Computed values

With HSE06 hybrid DFT, we obtain for Ga_Al near the a-Al$_{2}$O$_{3}$/a-InGa$_{3}$Zn$_{2}$O$_{8}$ interface (z = 1.8 Å into a-Al$_{2}$O$_{3}$ (z = 0 at interface 1), bonding neighbors: 4 O) (remark: one site in one model; shallow levels aren't counted) a stable charge across the gap of amorphous InGa3Zn2O8 of 0.00 e.